Simulation summary

We ran SevenNet-0 (machine-learned potential) on hexagonal Ru9Co (P-6m2) (remark: without LO-TO splitting) and found that its top zone-centre optical mode is 239 cm-1.